Calculated properties

When the gas-phase reaction ZnHI → Zn + HI is calculated with r²SCAN-D4//PBE0-D3(BJ) (remark: not checked against measurements), the activation enthalpy at 298 K (one step) is 240.7 kJ/mol.

When one NO molecule in phosphosilicate glass with one P to eight Si (modelled as Si32P4O74) (at one cell's bottleneck, in a ring of 9 Si, 1 P and 10 O atoms, centred 2.25 Å from the nearest atom of the undisturbed glass, closest contact N to O 2.37 Å) is calculated with transition-state theory on r²SCAN+rVV10 (remark: not checked against measurements; the glass is a bond-switching model; the search can miss sites where the gas takes an electron or reacts; uncertain by an order of magnitude or more; a real film may be far more permeable), the log10 of the permeability in mol/(m s Pa) (that cell's, dilute gas, 25 °C) is -24.7, the log10 of the permeability in mol/(m s Pa) (that cell's, dilute gas, 200 °C) is -21.4, the log10 of the permeability in mol/(m s Pa) (that cell's, dilute gas, 400 °C) is -19.7 and the log10 of the permeability in mol/(m s Pa) (that cell's, dilute gas, 900 °C) is -17.8.

When CO adsorbed on Ru(101̄5) (simulation cell of 1.35 nm² in the surface plane) is calculated with optB88-vdW//rev-vdW-DF2 (remark: the surface itself rearranges), the mean adsorption energy per adsorbate (negative if bound) (16.2 per nm²) is -1.33 eV.

When a Si dangling bond (backed by three Si, a centre of the Pb family) near the interface of SiO₂ on Si₀.₇₅Ge₀.₂₅(110) coherently strained to Si (0.9 Å into the Si0.75Ge0.25 from interface 1, total charge 0, reaction: Si• + HCl → Si-Cl + H) is calculated with r²SCAN (remark: one path at one site in one model; the released atom ends up bonded, not free; not checked against measurements), the energy of the initial state relative to the neutral dangling bond alone and HCl in the gas is 0.85 eV, the energy of the transition state relative to the neutral dangling bond alone and HCl in the gas is 1.04 eV and the reaction energy from separated reactants to separated products is 0.72 eV.

We ran r²SCAN+rVV10 on Ru(EtCp)2 adsorbed on amorphous InGaZnO4 with 6.9 OH per nm² (intact molecule, surface coverage 0.86 nm^-2) (remark: one small patch, and a learned potential made the glass; the surface is metastable, as it has a lower form) and found that its shortest nonbonded distance from adsorbate Ru to surface H is 2.60 Å, its largest change in Ru-C bond length on adsorption is 0.028 Å and its largest change in C-C bond length on adsorption is 0.010 Å.

We ran scalar-relativistic r²SCAN on an isolated pair of neutral Li and Zr atoms (lowest electronic state found, spin-unrestricted) and found that its net number of unpaired spins (0.8 Å apart) is 1, its net number of unpaired spins (0.9 Å apart) is 1, its net number of unpaired spins (1 Å apart) is 1, its net number of unpaired spins (1.1 Å apart) is 1, its net number of unpaired spins (1.6 Å apart) is 3 and its net number of unpaired spins (1.8 Å apart) is 5.

We ran HSE06 on a N interstitial in 2H-AlN (charge -2, spin 1/2, about Cs symmetry, nucleus: Al with 4 N at 1.77 to 1.90 Å, 3.1 Å from the atom with the most spin) (remark: this charge is never the stable one) and found that its net spin on the atom (in its Voronoi cell) is 0.007 electrons, its net s spin on the atom (in its PAW sphere) is -0.001 electrons and its net d spin on the atom (in its PAW sphere) is 0.004 electrons.

When an O vacancy near the interface of HfO₂/SiO₂ on the Si(110) substrate (within the amorphous HfO₂ layer, at a distance of 3.5 Å from its first boundary with SiO₂ (interface 2), site with 3 nearest-neighbor Hf) is calculated with HSE06 (remark: one site in one model; the defect moves or rebonds away from this site), the net spin moment (charge state +2) is 0.00 μB and the shortest distance across the vacancy, Hf-Hf (charge state +2) is 3.49 Å.

When polar orthorhombic (Pca21) HfO₂ with Ca on 3.12% of the cation sites and compensating vacancies on 1.56% of the O sites ((001)-oriented film at -2% epitaxial strain, biaxial, one Hf₃₁CaO₆₃ special quasirandom structure, uniform switching through the Pbcm phase, oxygen ions passing through the cation planes) is calculated with r²SCAN+rVV10, the volume per cation site (at the transition state) is 32.16 Å³ and the calculated band gap (at the transition state) is 3.69 eV.

We ran r²SCAN+rVV10 on InMe3 adsorbed on Ir(111), with a quarter layer of O in fcc hollows (2×2) (intact molecule, surface coverage 0.98 nm^-2) (remark: at best metastable, as a reacted form is lower in r2SCAN+rVV10) and found that its shortest bond from adsorbate In to surface Ir is 3.16 Å and its largest change in In-C bond length on adsorption is 0.040 Å.

We ran r²SCAN on HSE06 geometries on an interstitial Nb atom in diamond cubic Si (charge +2, spin 3/2, about Td symmetry, nucleus: Si with 4 Si at 2.35 to 2.36 Å, 4.54 Å from the atom with the most spin, mean of 12 alike) (remark: sensitive to the k-mesh) and found that its net spin on the atom (in its Voronoi cell) is 0.006 electrons.

We ran ωB97M-V with measured sublimation enthalpies and rev-vdW-DF2's formation energy of the solid on the reaction 2 Ni(dmap)2(g) + 2 SiHCl3(g) → Ni2Si(s) + 4 CH3N(CH3)CH2C(CH3)O(g) + SiCl4(g) + 2 H2(g) + 2 HCl(g) (dmap: 1-dimethylamino-2-propoxide) (remark: this method missed its lab check) and found that its reaction enthalpy at 298 K is 1.21 eV.

We ran ωB97M-V//ωB97X-D3(BJ) on the gas-phase dissociation SOCl → SCl + O (remark: not checked against measurements) and found that its bond dissociation energy at 0 K is 4.77 eV.

We ran r²SCAN+rVV10//rev-vdW-DF2 on the elementary step CHCC* → CH* + C2* on RhAl(110) with mixed Al/Rh termination (remark: not checked against measurements) and found that its reaction energy (each species adsorbed separately) is 0.10 eV.

We ran ωB97M-V/SMD//B3LYP-D4 with 12 explicit outer waters on [Ti(NH₃)(OH)₄] in water (trig. bipyramidal, 2S + 1 = 1) and found that its total intrinsic atomic orbital charge on the outer waters is -0.01 e.

When a Ga atom (neighbours O at 1.80, 1.82, 1.83 and 1.85 Å; nearest metal Ga at 3.01 Å; 4.52 Å from the defect) at interstitial H (charge 0; as unbonded H; nearest metals Ga at 2.4 Å, Ga at 2.7 Å, Ga at 2.8 Å, Ga at 2.9 Å and Ga at 3.0 Å) in amorphous Ga₂O₃ is calculated with r²SCAN (remark: a learned potential made the glass; this form is never the stable one in HSE06), the net s spin on the atom (in its PAW sphere) is 0.001 electrons, the net p spin on the atom (in its PAW sphere) is 0.002 electrons and the net d spin on the atom (in its PAW sphere) is 0.001 electrons.